Task: estimate the DFT (r2SCAN) result for an O vacancy with added H near the interface of orthorhombic Hf0.5Zr0.5O2(100) on amorphous SiO2 (0.6 Å into the amorphous SiO2 from interface 1) (remark: one site in one model; shallow levels aren't counted; the passivant doesn't stay bonded at the defect; includes a wider rearrangement of the stack).
Answer: favored charge state at EF = EV of orthorhombic Hf0.5Zr0.5O2 3 e and thermodynamically stable charge state at EF = E_CBM of orthorhombic Hf0.5Zr0.5O2 -1 e